Calculated properties

Q: What does r2SCAN give for VAu4 (C2/m) (-2.4% biaxial strain in the (001) plane, other dimensions held)?
A: The theoretical band gap is 0.00 eV.

Task: estimate the HSE06+D3(BJ) result for C6H4ClNO (P2_1, no. 4) (at 1.5 gigapascals).
Answer: theoretical band gap 2.57 eV

Q: What does optB88-vdW give for Zr3Ga4 (Immm, no. 71)?
A: The theoretical band gap is 0.00 eV.

Q: What does r2SCAN give for LuAl2CNO (R-3m, no. 166)?
A: The theoretical band gap is 0.58 eV.